First-principles data

(001) Rb2ZrCl2I4 surface (No. 12), 12.8 Å thin film
functional: sX-LDA
E_vac − E_CBM: 3.7 eV

AsP, Ge(As) defect in a sheet, Ge doping level: 6.25%
functional: DFT (PBEsol)
E_vac − E_CBM: 4.9 eV

(010) ordered AlP0.6As0.4 surface (No. 8), 3.9 Å thin film
functional: DFT (r2SCAN)
E_vac − E_CBM: 3.6 eV

Rb2CdF2Cl2, (100) slab, ~9 Å thick, indexed on the ordered crystal's axes, outermost Cd replaced by Hg
functional: DFT (r2SCAN)
E_vac − E_CBM: 2.5 eV

(100) CuNiO2 surface (No. 12), 12.1 Å thin film
functional: DFT (r2SCAN)
remark: doubtful
E_vac − E_CBM: 4.5 eV

HgC4N2H4Br2 (C2/m), (100) surface, 17.9 Å film
functional: HSE12s
E_vac − E_CBM: 3.4 eV

Lu2ZrO5, (001) slab, ~11 Å thick, indexed on the ordered crystal's axes, outermost Lu replaced by La
functional: vdW-DF2
E_vac − E_CBM: 0.7 eV

Sc2Se3, Y substituting for Sc in a sheet, 1 in 14
functional: HISS
E_vac − E_CBM: 4.6 eV

TiCl3 (titanium(III) chloride) (No. 15), nanosheet, number of layers: 2
functional: r2SCAN+D3(BJ)
E_vac − E_CBM: 5.2 eV

(010) Ag2MnCr2S6 surface (No. 12), 10.2 Å thin film
functional: DFT (PBEsol)
E_vac − E_CBM: 4.8 eV

BaO6Br2 (C2/c), (110) surface, 12.3 Å film
functional: HSEsol
E_vac − E_CBM: 1.9 eV

InBiS, Te(S) defect in a sheet, site fraction 1/12
functional: hybrid DFT (HSE06)
E_vac − E_CBM: 3.2 eV

GaSF (No. 160), nanosheet, number of layers: 2
functional: DFT-LDA
remark: doubtful
E_vac − E_CBM: 3.9 eV

In6Ga2TeSe7, neutral Te-on-Ga antisite (next to 1 In, 1 Se and 2 Te) in a sheet, 32-atom cell
functional: hybrid DFT (HSE06)
E_vac − E_CBM: 4.7 eV

CrSnO4 (I-4m2), (100) surface, 7.6 Å film
functional: HISS
remark: doubtful: this k-mesh is coarse for a metal
E_vac − E_CBM: 4.7 eV

H2Cd2O3, nanosheet
functional: DFT (PBEsol)
E_vac − E_CBM: 2.7 eV